Task: estimate the DFT (PBEsol) result for the band of the rock of CH3 bonded to C (mixed with the C-C stretch of CH3 bonded to C; 2 modes per cell) at the reacting site before the step O-H* + O-Ru(EtCp)* → (O)2Ru* + EtCpH (earlier: Ru(EtCp)(dmpd) binds at O-H and loses dmpd as Hdmpd; dmpd = 2,4-dimethylpentadienyl) on amorphous SiO2 with 4.1 OH per nm² (1.5 nm² cell) (remark: such values missed their lab check in r2SCAN+rVV10; one small patch, and a learned potential made the glass).
Answer: harmonic wavenumber (intensity-weighted mean) 1050 cm-1